[PBEsol (partly with r2SCAN force constants) + T-matrix and Boltzmann transport] 3C-SiC in F-43m, La on C's site, charge +3, La relaxed off the site, no free-carrier scattering, 1e20 defects/cm³ (remark: the same calculation in r2SCAN missed its lab check on dopants that give free carriers; the defect's scattering is probably a little low; may not be converged in the phonon mesh; from a small supercell, whose images affect the defect strongly): LTC at room temperature with a 20 nm boundary MFP = 23.7 W m-1 K-1, LTC at room temperature with a 100 nm boundary MFP = 42.6 W m-1 K-1, LTC at room temperature with a 1000 nm boundary MFP = 59.2 W m-1 K-1
[PBEsol (partly with r2SCAN force constants) + T-matrix and Boltzmann transport] wurtzite AlN in No. 186, potassium at the aluminum position, direction-averaged, defect charge -2, carrier-phonon scattering not included (remark: the same calculation in r2SCAN missed its lab check on dopants that give free carriers; the defect's scattering is probably a little low): phononic thermal conductivity at room temperature with 1 × 10¹⁷ defects per cubic centimeter = 311 W m-1 K-1, phonon thermal conductivity at room temperature and a defect density of 1 × 10¹⁸ cm⁻³ = 298 W m-1 K-1, 300 K lattice thermal conductivity at a defect density of 1E19 cm-3 = 234 W m-1 K-1, κL at room temperature with 1 × 10²⁰ defects/cm³ = 111 W m-1 K-1, 300 K lattice thermal conductivity at a defect density of 1E21 cm-3 = 34.1 W m-1 K-1